[r2SCAN meta-GGA] SnTiRh2 (Fm-3m): maximum local magnetic moment = 0.35 μB, saturation magnetic polarisation Js = 0.18 T, modulus of the electron spin polarization P(EF) = 2 %, FM stabilisation energy against the most favourable competing order = 3 meV per magnetic atom
[r2SCAN meta-GGA] In3Ti9H2 (R3m) (remark: the magnetic order is undecided): maximum local magnetic moment = 0.11 μB, saturation magnetic polarisation Js = 0.06 T, modulus of the electron spin polarization P(EF) = 28 %, FM stabilisation energy against the most favourable competing order = 3.4 meV per magnetic atom
[r2SCAN+U] TiScO3 (Pnma): maximum local magnetic moment = 0.66 μB, saturation magnetic polarisation Js = 0.22 T, FM stabilisation energy against the most favourable competing order = 5 meV per magnetic atom
[r2SCAN meta-GGA] Al2RuCo (Fm-3m): maximum local magnetic moment = 0.61 μB, saturation magnetic polarisation Js = 0.00 T, modulus of the electron spin polarization P(EF) = 0.0 %, FM stabilisation energy against the most favourable competing order = -8 meV per magnetic atom